Simulation summary

[r2SCAN+rVV10] Au1 La4 S2 Se1 [P2/m, No. 10]: 4p-projected electron count per Se site in the occupied bands = 4.4, selenium 4p band centre (filled states only, Fermi level at zero) = -4.02 eV, 3p-projected electron count per S site in the occupied bands = 4.5, sulfur 3p band centre (filled states only, Fermi level at zero) = -4.47 eV
[r2SCAN] Ga1 Ni14 Ru1 [Amm2, No. 38]: 3d-projected electron count per Ni site in the occupied bands = 8.8, nickel 3d band centre (filled states only, Fermi level at zero) = -2.27 eV, 4d-projected electron count per Ru site in the occupied bands = 7.5, ruthenium 4d band centre (filled states only, Fermi level at zero) = -3.04 eV, 4s-projected electron count per Ga site in the occupied bands = 1.2, gallium 4s band centre (filled states only, Fermi level at zero) = -8.05 eV
[r2SCAN+rVV10] Ba4 Br2 Pt1 S1 [P2/m, No. 10]: 5p-projected electron count per Ba site in the occupied bands = 6.0, barium 5p band centre (filled states only, Fermi level at zero) = -14.59 eV, 5d-projected electron count per Pt site in the occupied bands = 9.5, platinum 5d band centre (filled states only, Fermi level at zero) = -3.15 eV, 3p-projected electron count per S site in the occupied bands = 5.4, sulfur 3p band centre (filled states only, Fermi level at zero) = -3.95 eV
[r2SCAN] Ga12 Pd6 Sr1 [R-3m, No. 166]: 4d-projected electron count per Pd site in the occupied bands = 9.2, palladium 4d band centre (filled states only, Fermi level at zero) = -3.85 eV, 4s-projected electron count per Ga site in the occupied bands = 1.1, gallium 4s band centre (filled states only, Fermi level at zero) = -6.57 eV, 4p-projected electron count per Ga site in the occupied bands = 2.1, gallium 4p band centre (filled states only, Fermi level at zero) = -3.73 eV
[r2SCAN] elpasolite Cs2KInF6 [Fm-3m, No. 225]: 5p-projected electron count per Cs site in the occupied bands = 5.9, normalized first moment of the occupied Cs 5p projected density of states about the VBM = -4.45 eV, 3p-projected electron count per K site in the occupied bands = 6.0, normalized first moment of the occupied K 3p projected density of states about the VBM = -8.99 eV, 5s-projected electron count per In site in the occupied bands = 0.4, normalized first moment of the occupied In 5s projected density of states about the VBM = -3.32 eV
[r2SCAN+rVV10] CsLaTiS4 [P212121]: 5p-projected electron count per Cs site in the occupied bands = 6.0, normalized first moment of the occupied Cs 5p projected density of states about the VBM = -7.13 eV, 5d-projected electron count per La site in the occupied bands = 1.7, 4f-projected electron count per La site in the occupied bands = 0.2, normalized first moment of the occupied La 4f projected density of states about the VBM = -1.05 eV, 3d-projected electron count per Ti site in the occupied bands = 2.7
[r2SCAN+U] Fe2 O8 P2 Zn1 [C2/c, No. 15]: 3d-projected electron count per Zn site in the occupied bands = 10, normalized first moment of the occupied Zn 3d projected density of states about the VBM = -5.94 eV, 3d-projected electron count per Fe site in the occupied bands = 6.2, normalized first moment of the occupied Fe 3d projected density of states about the VBM = -3.56 eV, 3p-projected electron count per P site in the occupied bands = 1.0, normalized first moment of the occupied P 3p projected density of states about the VBM = -6.98 eV
[r2SCAN] Al4 Ca3 Si2 [C2/m, No. 12]: 3p-projected electron count per Al site in the occupied bands = 2.7, aluminum 3p band centre (filled states only, Fermi level at zero) = -2.67 eV, 3p-projected electron count per Si site in the occupied bands = 3.5, silicon 3p band centre (filled states only, Fermi level at zero) = -2.91 eV
[r2SCAN] Al2 Sb1 Y5 [I4/mcm, No. 140]: 4d-projected electron count per Y site in the occupied bands = 2.0, yttrium 4d band centre (filled states only, Fermi level at zero) = -1.56 eV, 3p-projected electron count per Al site in the occupied bands = 2.5, aluminum 3p band centre (filled states only, Fermi level at zero) = -1.65 eV, 5s-projected electron count per Sb site in the occupied bands = 1.5, antimony 5s band centre (filled states only, Fermi level at zero) = -9.88 eV
[r2SCAN+U] Ba1 Cs2 O7 Pu2 [I4/mmm, No. 139]: 5p-projected electron count per Cs site in the occupied bands = 5.9, normalized first moment of the occupied Cs 5p projected density of states about the VBM = -7.55 eV, 5p-projected electron count per Ba site in the occupied bands = 5.9, normalized first moment of the occupied Ba 5p projected density of states about the VBM = -11.33 eV, 6d-projected electron count per Pu site in the occupied bands = 1.6, normalized first moment of the occupied Pu 6d projected density of states about the VBM = -3.22 eV
[r2SCAN] Fe1 Ir1 [Pm-3m, No. 221]: 3d-projected electron count per Fe site in the occupied bands = 6.4, iron 3d band centre (filled states only, Fermi level at zero) = -4.26 eV, 5d-projected electron count per Ir site in the occupied bands = 8.1, iridium 5d band centre (filled states only, Fermi level at zero) = -3.84 eV
[r2SCAN] SrCaAu3 [Cmcm]: 5d-projected electron count per Au site in the occupied bands = 9.8, gold 5d band centre (filled states only, Fermi level at zero) = -4.56 eV
[r2SCAN+rVV10] As4 Ba2 Sr1 [Fdd2, No. 43]: 5p-projected electron count per Ba site in the occupied bands = 6.0, normalized first moment of the occupied Ba 5p projected density of states about the VBM = -13.06 eV, 4s-projected electron count per As site in the occupied bands = 1.8, normalized first moment of the occupied As 4s projected density of states about the VBM = -9.91 eV, 4p-projected electron count per As site in the occupied bands = 4.2, normalized first moment of the occupied As 4p projected density of states about the VBM = -1.94 eV
[r2SCAN+rVV10] C12H32N2O20P4Sn6 [P-1, No. 2]: 5p-projected electron count per Sn site in the occupied bands = 1.2, normalized first moment of the occupied Sn 5p projected density of states about the VBM = -2.92 eV, 2p-projected electron count per C site in the occupied bands = 3.0, normalized first moment of the occupied C 2p projected density of states about the VBM = -5.42 eV, 3p-projected electron count per P site in the occupied bands = 1.1, normalized first moment of the occupied P 3p projected density of states about the VBM = -5.93 eV
[r2SCAN] Al1 La2 Ni2 [Immm, No. 71]: 3p-projected electron count per Al site in the occupied bands = 2.2, aluminum 3p band centre (filled states only, Fermi level at zero) = -2.14 eV
[r2SCAN] Cu3 Ir2 Sc4 [P-3m1, No. 164]: 3d-projected electron count per Sc site in the occupied bands = 1.9, scandium 3d band centre (filled states only, Fermi level at zero) = -2.54 eV, 5d-projected electron count per Ir site in the occupied bands = 8.2, iridium 5d band centre (filled states only, Fermi level at zero) = -3.05 eV, 3d-projected electron count per Cu site in the occupied bands = 9.7, copper 3d band centre (filled states only, Fermi level at zero) = -3.19 eV